Computed values

* Ta2SnLiS4 in R-3m, #166: r2SCAN+rVV10 magnetic moment per atom 0.00 Bohr magnetons per atom
* CdLa2O2Se2 in P4_2/nmc, #137: r2SCAN+rVV10 magnetic moment per atom 0.00 Bohr magnetons per atom
* SnTl2Te5 in I4/mcm, #140: r2SCAN+rVV10 magnetic moment per atom 0.00 Bohr magnetons per atom
* LiAlC2N4 in C2/c, #15: r2SCAN+rVV10 magnetic moment per atom 0.00 Bohr magnetons per atom